ScSnTe (space group P4/nmm) (+1% biaxial strain in the (001) plane) was studied in LDA (remark: without LO-TO splitting), where its highest optical phonon frequency at Γ equals 201 1/cm.
Within PET-OMat-S (machine-learned potential), ZnHfN2 (space group R-3m) is found to have a lowest zone-center optical phonon frequency (negative if imaginary) of 98.35 1/cm.
rhombohedral PdSrH6 (space group R-3m) (-1.5% uniaxial strain along [0001]) was studied in r²SCAN (remark: without LO-TO splitting), where its highest optical phonon frequency at Γ equals 2037 1/cm.
Within PBEsol+SOC, tetragonal MnPdLaGe2 (space group I-4m2) is found to have a density of states within about 0.2 eV of the Fermi energy of 0.528 states/eV per atom, a highest spin magnetic moment among all atomic sites of 3.337 μB and a maximum absolute site-resolved orbital moment m_orb of 0.011 μB.
SrCaMgAs2 (space group Cmc21) was studied in r²SCAN+D3(BJ)-ATM, where its hole effective mass (harmonic mean over directions) equals 0.373 m_e.
rhombohedral Bi2SrO4 (space group R-3m) (+4.5% uniaxial strain along [11-20]) was studied in HSE06+D3(BJ), where its calculated E_g (direct) equals 3.429 eV.
Within HSE06, cubic Be4Te3O (space group P-43m) is found to have a calculated VBM–CBM gap of 0.56 eV.
Within mTASK, Na2Li2SSe (space group P4mm) (remark: doubtful) is found to have a hole effective mass (harmonic mean over directions) of 0.947 m_e.